DFT results

bare ruthenium(0001), reaction RuO4 → RuO3* + O* at a full inhibitor layer of C6H6 (bound by C6H6 → C6H6*; 2.5 per nm²), supercell area 1.57 nm², p_gas = 10 Pa
functional: transition-state theory on optB88-vdW//r2SCAN+rVV10
remark: not checked against measurements; an upper limit; includes a rearrangement of the surface; the inhibitors move aside, over an unknown barrier; with estimated vibrations
log10(net TOF / s⁻¹) at 150 °C, without competing reactions: 4.3
log10(net TOF / s⁻¹) at 250 °C, without competing reactions: 4.3
log10(net TOF / s⁻¹) at 350 °C, without competing reactions: 4.2

amorphous SiO₂ with 4.1×10¹⁴ OH/cm², reaction [C2H3O2]* + MoO2Cl2 → Cl* + [C2H3O2]MoO2Cl at a full inhibitor layer of acetic acid (bound by AcOH + OH* → C2H3O2* + H2O; 3.4 per nm²), supercell area 1.45 nm², p_gas = 10 Pa
functional: transition-state theory on HSE06-D3(BJ)//r2SCAN+rVV10
remark: not checked against measurements; a higher saddle may lie on the way; an unconfirmed saddle; one patch of a glass that a learned potential made; the by-product is still bonded; the slab has a lower form; with estimated vibrations
log10(net TOF / s⁻¹) at 250 °C, without competing reactions: -8.9
log10(net TOF / s⁻¹) at 400 °C, without competing reactions: -7.1
log10(net TOF / s⁻¹) at 550 °C, without competing reactions: -5.9

amorphous Si3N4 with 4.3 NH2 and 4.3 NH per nm², reaction N-H* + MoCl5 → N-MoCl4* + HCl at a full inhibitor layer of CF3COOH (bound by CF3COOH + NH2* → C2O2F3* + NH3; 3.4 per nm²), less one molecule per cell,, 1.16 nm² cell, gas at 10 Pa
functional: transition-state theory on optB88-vdW//r2SCAN+rVV10
remark: not checked against measurements; its edge-sharing tetrahedra may be unusually reactive; one patch of a glass that a learned potential made; the slab has a lower form; with estimated vibrations
log10(net TOF / s⁻¹) at 250 °C, without competing reactions: -1.5
log10(net TOF / s⁻¹) at 400 °C, without competing reactions: -1.4
log10(net TOF / s⁻¹) at 550 °C, without competing reactions: -1.3

amorphous HfO₂ with 6.7×10¹⁴ OH/cm², reaction C3H7Cl2OSi* + H* → C3H8Cl2OSi at a full inhibitor layer of trichloro(propyl)silane (bound by Si(nPr)Cl3 + H* → SiC3H7Cl2* + HCl; 2.5 per nm²), simulation cell cross-section 1.19 nm²
functional: transition-state theory on rev-vdW-DF2//r2SCAN+rVV10
remark: r2SCAN+rVV10 missed its lab check on layers' densities and losses; one patch of a glass that a learned potential made; the loss may only thin the layer
log10(net TOF / s⁻¹) at 150 °C, without competing reactions: -7.9
log10(net TOF / s⁻¹) at 250 °C, without competing reactions: -2.8
log10(net TOF / s⁻¹) at 350 °C, without competing reactions: 0.6
log10(net TOF / s⁻¹) at 450 °C, without competing reactions: 3.1

amorphous Al2O3 with 7.2 OH per nm², reaction O-H* + Ru(tmm)(CO)3 → O-Ru(CO)3(tmm·H)* (Ru(tmm)(CO)3 = tricarbonyl(trimethylenemethane)ruthenium) at a full inhibitor layer of ethanol (bound by EtOH + OH* → C2H5O* + H2O; 5.4 per nm²), less one molecule per cell,, 1.11 nm² cell, gas at 10 Pa
functional: transition-state theory on rev-vdW-DF2//r2SCAN+rVV10
remark: not checked against measurements; one patch of a glass that a learned potential made; the product can fall back, so it assumes a further step that takes 1 s; the slab has a lower form; with estimated vibrations
log10(net TOF / s⁻¹) at 150 °C, without competing reactions: -34.8
log10(net TOF / s⁻¹) at 250 °C, without competing reactions: -30.8
log10(net TOF / s⁻¹) at 350 °C, without competing reactions: -28.1

bare tungsten(110), reaction HfCp(NMe2)3 → C11H22HfN3* + H* (by C-H scission; HfCp(NMe2)3 = (cyclopentadienyl)tris(dimethylamido)hafnium) at a full inhibitor layer of acetic acid (bound by AcOH → C2H3O2* + ½ H2; 7.4 per nm²), less one molecule per cell,, supercell area 1.48 nm², p_gas = 10 Pa
functional: transition-state theory on optB88-vdW//r2SCAN+rVV10
remark: not checked against measurements; a product has no bond to the surface, and might desorb; assumes that the H is carried off; with estimated vibrations
log10(net TOF / s⁻¹) at 150 °C, without competing reactions: -27.5
log10(net TOF / s⁻¹) at 250 °C, without competing reactions: -23.6
log10(net TOF / s⁻¹) at 350 °C, without competing reactions: -20.9